First-principles data

DFT (r2SCAN) gives Sr3In2P4 [Pnnm] a calculated density of 4.20 g/cm^3, an energy above the lowest-energy combination of other phases of -14 meV per atom and a cohesion energy of 3.66 eV/atom. Experimentally, it has a density of 4.28 g/cm³ (orthorhombic, X-ray density).

DFT (r2SCAN) predicts that InO$_3$Si [P$\bar{3}$1m, No. 162] has a calculated density of 4.75 g/cm^3, an energy above the lowest-energy combination of other phases of 74 meV per atom and a cohesion energy of 5.49 eV/atom.

DFT (r2SCAN) gives a (011) slab of lithium tetrachlorogallate (LiGaCl$_4$) [P2$_1$/c, No. 14] a surface energy σ of 0.0 J/m2.

DD-RSH-CAM with spin-orbit coupling gives AlCdSbSe [R3m, No. 160] a calculated VBM–CBM gap of 1.3 eV.

DD-RSH-CAM with spin-orbit coupling predicts that famatinite-type Ga$_3$InP$_4$ [I$\bar{4}$2m, No. 121] has a calculated lowest direct band-to-band transition energy minus band gap in DD-RSH-CAM of 0.00 eV.

DFT (r2SCAN) predicts that BSi$_2$Ti$_6$ [P$\bar{6}$2m, No. 189] has a phonon-limited resistivity at 300 K along the most conductive direction (r2SCAN, with any spin-orbit correction) of 13.04 uOhm cm.

DFT (r2SCAN) predicts that Cu$_3$IrLa$_2$ [R$\bar{3}$m, No. 166] has a ΔE$_f$ of -0.3 eV/atom.

DFT (r2SCAN) predicts that a (0001) slab of Ca$_5$CuPb$_3$ [P6$_3$/mcm, No. 193] has a vacuum work function of 2.9 eV.

DFT (r2SCAN) gives a (101) slab of Bi$_2$O$_5$S [P1, No. 1] (remark: may be polar) a surface energy σ of 0.6 J/m2.

DFT (r2SCAN) gives gray elemental selenium a calculated density of 4.48 g/cm^3, an energy above the lowest-energy combination of other phases of 0 meV per atom and a cohesion energy of 2.53 eV/atom. Measurements on it find a density of 4.81 g/cm³ (hexagonal chains, 298 K) and a cohesive energy of 52 kcal/mol (enthalpy of atomisation at 298 K).

an independent-particle absorption spectrum (r2SCAN+rVV10, shifted to HSE06's gap) predicts that HgMgTe$_2$ [I$\bar{4}$2d, No. 122] has a maximum theoretical power conversion efficiency (PCE) of a solar absorber layer 30 nm thick of 10.13 %, a calculated optical absorption edge minus bandgap of 0.04 eV, an optical anisotropy Δn (589 nm) of 0.032 and a refractive index at a wavelength of 589 nm of 3.19.

DFT (r2SCAN) predicts that the (10-1) surface of NaCa2OsO6 [P21] has a surface energy σ of 0.9 J/m2.